{"compound": "Y₃Cu₄Si₄", "space_group": "Immm", "method": "r2SCAN", "permittivity at 633 nm (ε1)": -0.72, "permittivity at 633 nm (ε2)": 11}
{"compound": "PbIn₂NpCl₈", "space_group": "P2/m", "method": "r2SCAN+rVV10", "magnetisation [T]": 0.093}
{"compound": "CaRh₃Ga₂", "space_group": "P6/mmm", "method": "r2SCAN", "elastic constant (C11) [GPa]": 207, "elastic constant (C12) [GPa]": 76.6, "elastic constant (C13) [GPa]": 118, "elastic constant (C33) [GPa]": 255, "elastic constant (C44) [GPa]": 76.2}
{"compound": "Gd16Ir4In4O", "space_group": "F-43m", "method": "r2SCAN", "net spin moment (with spin-orbit coupling) [μB per formula unit]": 15.12}
{"compound": "La6Al2SiS14", "space_group": "P3", "method": "r2SCAN", "electron mass (in the ab plane) [m_e]": 1.2, "electron mass (along c) [m_e]": 0.85}
{"compound": "Fr₂AuAsCl₆", "space_group": "Fm3̄m", "method": "r2SCAN+rVV10", "mean Bader basin volume (Fr) [Å³]": 39.0, "mean Bader basin volume (As) [Å³]": 14.6, "mean Bader basin volume (Au) [Å³]": 20.8, "mean Bader basin volume (Cl) [Å³]": 27.8}
{"compound": "ordered La₃SbSe₁.₅S₀.₅", "space_group": "C2/m", "method": "HSE06", "theoretical band gap [eV]": 0.00}
{"compound": "Rb₂HfMoN₄", "space_group": "I4̄", "method": "r2SCAN", "quadrupole coupling size (Mo) [MHz]": 0.994, "highest NQR line (Mo) [MHz]": 0.298, "field gradient Vzz (N) [×10²¹ V/m²]": -1.58, "field gradient's asymmetry (N)": 0.44, "quadrupole coupling size (N) [MHz]": 0.781, "highest NQR line (N) [MHz]": 0.672}